Computed values

DFT (r2SCAN) run on magnesium monoxide, Pt interstitial (Pt_i), in the most stable geometry along its diffusion pathway (remark: not checked against measurements) finished: lowest eigenvalue of the elastic dipole tensor in charge state 0 (positive for lattice expansion) = 29.2 eV, P2 (q = 0), elastic dipole tensor eigenvalue with P1 ≤ P2 ≤ P3 (positive for expansion) = 36.2 eV, P1 in the 0 charge state (elastic dipole principal values ordered P1 ≥ P2 ≥ P3, positive for dilatation of the crystal) = 48.2 eV
PBEsol on HSE06 geometries run on α-quartz germanium(IV) oxide [P3121, trigonal], F substitutional on O paired with a F substitutional on O (F_O–F_O), charge +1, spin 1/2, about C1 symmetry, nucleus: Ge with 4 O at 1.73 to 1.74 Å, 3.39 Å from the atom with the most spin (remark: this charge is never the stable one; the isotropic part lacks core polarization) finished: isotropic ⁷³Ge hyperfine constant = -37.5 MHz, anisotropic ⁷³Ge hyperfine coupling constant b (A∥ = a + 2b) = -1.57 MHz